Calculated properties

Q: What does PBEsol give for Ga at the W position in cubic tungsten trioxide (site fraction 1/8) (remark: doubtful)?
A: The net μ_spin per cell is 3 μB and the largest single-site spin moment (m_max) is 0.261 μB.

Task: estimate the MS-PBEl result for P at the Se position (site 2 of 6) in AlIn3Se6 (Cm, #8) (site fraction 1/18).
Answer: net μ_spin per cell 1 μB and largest single-site spin moment (m_max) 0.336 μB

Q: What does PBEsol give for Ru substituting for V in tetragonal scheelite BiVO4 (I41/a) (1 in 4) (remark: doubtful: the moment doesn't fit the electron count, so bands are partly filled on this k-mesh)?
A: The net μ_spin per cell is 1.667 μB and the largest single-site spin moment (m_max) is 0.816 μB.

Q: What does HSE06 give for vanadium at the Fe position in Fe3Te8 (R-3, #148) (site fraction 1/9)?
A: The net μ_spin per cell is 13 μB and the largest single-site spin moment (m_max) is 2.510 μB.

Q: What does HISS give for a neutral Hf interstitial in HfZrVS6 (R3) (36-atom cell)?
A: The net μ_spin per cell is 8 μB and the largest single-site spin moment (m_max) is 1.843 μB.

Task: estimate the PBEsol result for Cd at the Sb position in americium antimonide (R-3m, #166) (site fraction 1/14).
Answer: net μ_spin per cell 0.000 μB and largest single-site spin moment (m_max) 6.259 μB

Task: estimate the PBEsol result for In at the Zn position (site 3 of 4) in S7SeZn8 (P-4m2, #115) (with 6.25% indium) (remark: doubtful: the moment doesn't fit the electron count, so bands are partly filled on this k-mesh).
Answer: net μ_spin per cell 0.748 μB and largest single-site spin moment (m_max) 0.168 μB

Q: What does LDA give for F at the O position (site 1 of 3) in NaH3N2C2O3 (P2_1/m, #11) (site fraction 1/12)?
A: The net μ_spin per cell is 1 μB and the largest single-site spin moment (m_max) is 0.549 μB.

Q: What does PBEsol give for Sn substituting for La in Ba2LaTaO6 (R-3) (1 in 4) (remark: doubtful)?
A: The net μ_spin per cell is 0.407 μB and the largest single-site spin moment (m_max) is 0.101 μB.

Q: What does r2SCAN give for Cd at the Li position (site 1 of 2) in F6Li2MgMn (R3, #146) (site fraction 1/8)?
A: The net μ_spin per cell is 21 μB and the largest single-site spin moment (m_max) is 4.407 μB.

Q: What does r2SCAN give for Cl at the P position (site 1 of 5) in beryllium diphosphide (C2/c, #15) (site fraction 1/48) (remark: doubtful: the moment doesn't fit the electron count, so bands are partly filled on this k-mesh)?
A: The net μ_spin per cell is 1 μB and the largest single-site spin moment (m_max) is 0.178 μB.

Q: What does TASK give for Sb substituting for Mg in wurtzite MgSe (P63mc) (1 in 24)?
A: The net μ_spin per cell is 0.984 μB and the largest single-site spin moment (m_max) is 0.366 μB.